{"formula": "InCdSbTe", "sg": "R3m", "xc": "r²SCAN+rVV10", "shear modulus [GPa]": 18, "modulus of elasticity in tension [GPa]": 47}
{"formula": "NbCo2B4 (niobium cobalt boride)", "sg": "Immm", "xc": "r2SCAN meta-GGA", "shear modulus [GPa]": 210, "modulus of elasticity in tension [GPa]": 512}
{"formula": "AlVO3", "sg": "P-1", "xc": "r²SCAN+U", "shear modulus [GPa]": 85, "modulus of elasticity in tension [GPa]": 222}
{"formula": "Th3MgC", "sg": "Pm-3m", "xc": "r2SCAN meta-GGA", "shear modulus [GPa]": 51, "modulus of elasticity in tension [GPa]": 125}
{"formula": "NaSr3RuO6", "sg": "R-3c", "xc": "r2SCAN meta-GGA", "shear modulus [GPa]": 60, "modulus of elasticity in tension [GPa]": 152}
{"formula": "Ba2Sc2O5", "sg": "Pbam", "xc": "r2SCAN meta-GGA", "shear modulus [GPa]": 54, "modulus of elasticity in tension [GPa]": 138}
{"formula": "intermetallic MnFeCo2", "sg": "Fm-3m", "xc": "r2SCAN meta-GGA", "shear modulus [GPa]": 125, "modulus of elasticity in tension [GPa]": 310}
{"formula": "Sc2Fe", "sg": "P-1", "xc": "r2SCAN meta-GGA", "shear modulus [GPa]": 29, "modulus of elasticity in tension [GPa]": 76}
{"formula": "Ca2Pd4Ge3 (calcium palladium germanide)", "sg": "Cmce", "xc": "r2SCAN meta-GGA", "shear modulus [GPa]": 30.5, "modulus of elasticity in tension [GPa]": 83}
{"formula": "GeV2O6", "sg": "P-1", "xc": "r²SCAN+U", "shear modulus [GPa]": 70, "modulus of elasticity in tension [GPa]": 182}
{"formula": "Al2Li2SiO6", "sg": "C222", "xc": "r2SCAN meta-GGA", "shear modulus [GPa]": 51, "modulus of elasticity in tension [GPa]": 134}
{"formula": "HfNiSi (hafnium nickel silicide)", "sg": "Pnma", "xc": "r2SCAN meta-GGA", "shear modulus [GPa]": 115, "modulus of elasticity in tension [GPa]": 285}